{"formula": "YGaAlN₃", "sg": "C2/m", "case": "in the YScAlN₃ lattice", "xc": "DFT-PBE", "calculated bandgap [eV]": 1.75}
{"formula": "In₂GeHfO₇", "sg": "Cm", "case": "-3% (001) biaxial strain", "xc": "DFT-PBE", "calculated bandgap [eV]": 2.32}
{"formula": "AgInPCl", "sg": "P3m1", "case": "+3% (10-10) biaxial strain", "xc": "LAK", "calculated bandgap [eV]": 1.22}
{"formula": "NiCoSi₂", "sg": "P4/mmm", "xc": "DFT-PBE", "calculated bandgap [eV]": 0.00}